* non-crystalline In-Ga oxide of metal composition In:Ga = 1:2, Ga atom (bonded to 5 O; 2.98 Å from the defect) at interstitial H (charge +1; as a hydroxyl; nearest metals Ga at 2.3 Å, Ga at 2.5 Å, Ga at 2.6 Å, In at 2.8 Å and In at 2.9 Å): r2SCAN (remark: such values missed their lab check; a learned potential made the glass) NQCC C_Q for Ga-71 14.7 MHz, asymmetry η$_{Q}$ of the quadrupole coupling tensor 0.27
* amorphous 1:4:1 indium-gallium-zinc oxide, Ga atom (bonded to 5 O; 3.62 Å from the defect) at an O vacancy (charge +2; the missing O was bonded to 3 Ga; nearest metals Ga at 2.4 Å, Ga at 2.8 Å, Ga at 2.9 Å, Ga at 3.2 Å and Ga at 3.3 Å): r2SCAN (remark: such values missed their lab check; a learned potential made the glass; includes a lasting rearrangement of the glass) NQCC C_Q for Ga-71 -15.4 MHz, asymmetry η$_{Q}$ of the quadrupole coupling tensor 0.44
* non-crystalline Ga-Zn oxide of metal composition Ga:Zn = 2:1, Ga atom (bonded to 4 O; 3.39 Å from the defect) at an O vacancy (charge +2; the missing O was bonded to 2 Ga and 1 Zn; nearest metals Ga at 2.0 Å, Ga at 2.3 Å, Zn at 2.5 Å, Ga at 3.1 Å and Ga at 3.4 Å): r2SCAN (remark: such values missed their lab check; a learned potential made the glass; includes a lasting rearrangement of the glass) NQCC C_Q for Ga-71 -16.9 MHz, asymmetry η$_{Q}$ of the quadrupole coupling tensor 0.54
* non-crystalline In-Ga oxide of metal composition In:Ga = 1:5, Ga atom (bonded to 4 O; 3.14 Å from the defect) at an O vacancy (charge +2; the missing O was bonded to 3 Ga; nearest metals Ga at 2.1 Å, Ga at 2.5 Å, Ga at 2.8 Å, Ga at 3.1 Å and Ga at 3.2 Å): LAK on r2SCAN geometries (remark: such values missed their lab check; a learned potential made the glass) NQCC C_Q for Ga-71 -24.9 MHz
* non-crystalline Ga-Zn oxide of metal composition Ga:Zn = 5:1, Ga atom (bonded to 4 O; 3.45 Å from the defect) at an O vacancy holding two H (charge 0; as two H on metals; the missing O was bonded to 3 Ga; nearest metals Ga at 1.7 Å, Ga at 1.9 Å, Ga at 2.1 Å, Zn at 2.9 Å and Ga at 3.0 Å): LAK on r2SCAN geometries (remark: such values missed their lab check; a learned potential made the glass) NQCC C_Q for Ga-71 19.3 MHz